Simulation summary

## HfTiMoPd (space group P4mm), +2.4% biaxial strain in the (001) plane
r2SCAN results
density of states within about 0.2 eV of the Fermi level: 0.686 states/eV per atom
mean Fermi velocity: 3.872 10⁵ m/s
energy relative to the unstrained cell: 18.45 meV/atom
mean in-plane stress, positive in tension: 7.155 GPa

## magnesium indium manganese sulfide Mg$_2$In$_3$MnS$_8$ (space group R$\bar{3}$m), P = 1.5 GPa
PBEsol+DMFT results
largest lasting moment of a d shell in the paramagnet: 3.949 μB
largest instantaneous moment of a d shell: 4.076 μB

## monoclinic BaCaGeS₄ (space group #11), -3% uniaxial strain along [100], other dimensions held
HSE06 results
computed smallest direct gap: 3.798 eV

## Ni$_3$Cu$_3$Ga$_2$ intermetallic (space group Pmmm), ε$_{biax}$ = +3% in the (010) plane, all other strains zero
PBEsol results
density of states within about 0.2 eV of the Fermi level: 0.349 states/eV per atom
energy relative to the unstrained cell: 22.97 meV/atom
mean in-plane stress, positive in tension: 10.00 GPa

## C$_7$H$_7$NO$_2$Se$_4$ (space group P2$_1$/c)
HSE06+D3 results
remark: doubtful
mean electron effective mass: 3.53 electron masses

## niobium vanadium silicide Nb$_2$VSi$_2$ (space group P4/mbm)
SCAN+rVV10 results
density of states within about 0.2 eV of the Fermi level: 0.652 states/eV per atom

## Hf2TiIrO8 (space group C2/m)
PBEsol results
net magnetic moment: 0.08 μB per atom

## CuAg$_7$ intermetallic (space group I4/mmm)
r2SCAN results
remark: doubtful
density of states within about 0.4 eV of the Fermi level: 0.275 states/eV per atom